We ran rev-vdW-DF2 on SiFCH₃ adsorbed on Ti₅Si₃(0001) exposing both Si and Ti atoms (remark: the program warned about an electronic state) and found that its Si–F bond length in the adsorbate is 1.80 angstrom.